Y$_6$MnSn$_2$, (10$\bar{1}$0) surface slab, about 14 Å thick (on the ordered crystal's own axes), with Ge for the outermost Sn | GGA-PBEsol | mean nearest-neighbour distance: 2.967 Å | height difference Δz between the highest and lowest atoms: 12.00 Å | nearest-neighbor distance between a substituted site and the rest of the film: 2.882 Å
Sc2SbBi [Pbcm] | HSE (remark: doubtful: it includes the strain energy of another functional's geometry) | E$_f$: -1.01 eV atom⁻¹